Nd3Ru2Ge2 (No. 57) | r²SCAN | plasma frequency 1.84 eV | root-mean-square Fermi velocity 2.90 ×10⁵ m/s | bulk resistivity × electron mean free path 45.5 ×10⁻¹⁶ Ω m² | ωp,min 1.23 eV | largest principal plasma frequency 2.56 eV | ρλ product along the best axis 25.6 ×10⁻¹⁶ Ω m²
ScMo2 (No. 194) | r²SCAN | plasma frequency 4.73 eV | root-mean-square Fermi velocity 3.81 ×10⁵ m/s | bulk resistivity × electron mean free path 9.30 ×10⁻¹⁶ Ω m² | ωp,min 3.20 eV | largest principal plasma frequency 5.33 eV | ρλ product along the best axis 7.52 ×10⁻¹⁶ Ω m²
Ba2CaMg2 (No. 11) | r²SCAN | plasma frequency 1.73 eV | root-mean-square Fermi velocity 2.70 ×10⁵ m/s | bulk resistivity × electron mean free path 48.6 ×10⁻¹⁶ Ω m² | ωp,min 1.43 eV | largest principal plasma frequency 1.94 eV | ρλ product along the best axis 38.7 ×10⁻¹⁶ Ω m²
ordered Zr0.75Ti0.25Ru (No. 47) | r²SCAN | plasma frequency 4.71 eV | root-mean-square Fermi velocity 7.55 ×10⁵ m/s | bulk resistivity × electron mean free path 17.1 ×10⁻¹⁶ Ω m² | ωp,min 4.54 eV | largest principal plasma frequency 4.81 eV | ρλ product along the best axis 16.4 ×10⁻¹⁶ Ω m²